According to r²SCAN+rVV10, a film of Ir(100) (Fm-3m) on WO3(001) (P4/nmm) (remark: this method failed a lab check: work of separation) has a work of separation of 0.998 J/m².
According to r²SCAN+rVV10 with HSE06 band edges, a Rb2Se(111) (Fm-3m)/ZrO2(111) (Fm-3m) heterostructure, lattice match 2 has a barrier height for holes going from Rb2Se to ZrO2 of 4.23 eV and a barrier height for electrons going from ZrO2 to Rb2Se of 1.87 eV.
According to r²SCAN+rVV10, a film of CoAl(110) (Pm-3m) on Ga2AsP(100) (P-4m2) [zincblende (110)], lattice match 3 (remark: this method failed a lab check: work of separation) has a work of separation of 2.09 J/m².
At the r²SCAN+rVV10 with HSE06 band edges level, ML SnS2/Pt(111) (remark: this method failed a lab check: a barrier's change between two contacts, against spectra) shows an Ec − EF at the interface of 0.306 eV and an EF − Ev at the interface of 2.16 eV.
According to r²SCAN+rVV10, a film of LiCl(100) (Fm-3m) on InP(100) (F-43m) has a work of separation of 0.283 J/m², a smallest cross-interface atomic separation of 2.68 angstrom and an interface dipole of -0.226 eV.
According to r²SCAN+rVV10, a film of Rh(100) (Fm-3m) on BaO(100) (Fm-3m) (remark: this method failed a lab check: work of separation) has a work of separation of 1.36 J/m².
According to r²SCAN with HSE06 band edges, AlMg on amorphous HfO2 (remark: a learned potential made the glass; doubtful) has an EF − Ev at the interface of 4.44 eV.
At the r²SCAN+rVV10 level, R-3c Zr3O(0001) on P-3m1 MgCl2(0001) shows a smallest cross-interface atomic separation of 2.89 angstrom and an interface dipole of 0.409 eV.
According to r2SCAN, a Sn3Al/HfO2 gate stack (remark: a learned potential made the glass) has a metal work function after separation from the dielectric of 4.22 eV and an ideal work of separation with unrelaxed surfaces of 1.31 J/m².
At the r²SCAN+rVV10 level, a film of Ag(100) (Fm-3m) on SrTiN2(001) (P4/nmm) (remark: this method failed a lab check: work of separation) shows a work of separation of 0.834 J/m².
According to r²SCAN+rVV10, a film of Re(0001) (P63/mmc) on SiO2(100) (P41212), lattice match 4 has a smallest cross-interface atomic separation of 2.01 angstrom.
According to r2SCAN, Al3Mn (space group Pnma) has a theoretical VBM–CBM gap of 0.0 eV. As measured, Al3Mn (phase not stated) has a band gap of 0 eV (metallic, no gap).
At the r²SCAN with hybrid band edges level, the GaN–Al0.8Sc0.2O1.29N0.14 interface (remark: a learned potential made the glass; this method failed a lab check: barrier for electrons) shows a CBO (Al0.8Sc0.2O1.29N0.14 minus GaN) of 2.17 eV.
At the r²SCAN+rVV10 level, a film of CoAl2O4(100) (Fd-3m) on GaAs(100) (F-43m), lattice match 2 shows a work of separation of 1.76 J/m², a smallest cross-interface atomic separation of 1.92 angstrom and an interface dipole of 1.13 eV.
At the r²SCAN+rVV10 with HSE06 band edges level, a Ca4Bi2O(001) (I4/mmm)/Sr4As2O(001) (I4/mmm) heterostructure shows a barrier height for holes going from Ca4Bi2O to Sr4As2O of 1.21 eV and a barrier height for electrons going from Sr4As2O to Ca4Bi2O of 0.383 eV.
At the r²SCAN+rVV10 level, a film of RbCaF3(100) (Pm-3m) on KHgF3(100) (Pm-3m), lattice match 2 shows a work of separation of 0.979 J/m², a smallest cross-interface atomic separation of 2.41 angstrom and an interface dipole of -0.609 eV.
At the HSE06 with r²SCAN's spin-orbit shift level, the 2D heterostructure SnSb2Te4/InSe shows a theoretical band gap Eg of InSe of 2.39 eV and a theoretical band gap Eg of SnSb2Te4 of 0.585 eV.
At the r²SCAN+rVV10 level, a film of SrS2(112) (I4/mcm) on Ge(100) (Fd-3m) shows a work of separation of 0.926 J/m², a smallest cross-interface atomic separation of 2.37 angstrom and an interface dipole of -1.63 eV.
According to r²SCAN+rVV10 with HSE06 band edges, the Tl(0001) (P63/mmc)/InS(101) (Pnnm) interface (remark: this method failed a lab check: a barrier's change between two metals on one substrate) has an Ec − EF at the interface of 0.639 eV and an EF − Ev at the interface of 1.25 eV.
According to r²SCAN+rVV10, C2/m NbTe2(20-1) on P42/mnm MgF2(101) has a smallest cross-interface atomic separation of 3.10 angstrom and an interface dipole of -0.0783 eV.
At the r²SCAN+rVV10 level, a film of In(001) (I4/mmm) on NbB(010) (Cmcm) shows a work of separation of 3.49 J/m², a smallest cross-interface atomic separation of 2.83 angstrom and a contact potential difference of -0.202 eV.
At the HSE06 with r²SCAN's spin-orbit shift level, the 2D heterostructure HfNBr/MoSe2 shows a theoretical band gap Eg of MoSe2 of 1.79 eV and a theoretical band gap Eg of HfNBr of 2.97 eV.
According to r2SCAN, amorphous SiO2/HfO2 with a mixed-oxide dipole layer (75% Ge, 25% Ca) (remark: a learned potential made the glass) has a gate threshold voltage shift of -0.260 V, an increase in stack thickness of 2.52 angstrom and an energy per cation relative to the crystalline oxide of -0.003 eV.
At the r²SCAN+rVV10 with HSE06 band edges level, the Co2FeAl(110) (Fm-3m)/Si(110) (Fd-3m) interface (remark: this method failed a lab check: a barrier's change between two metals on one substrate) shows an Ec − EF at the interface of 0.495 eV and an EF − Ev at the interface of 0.621 eV.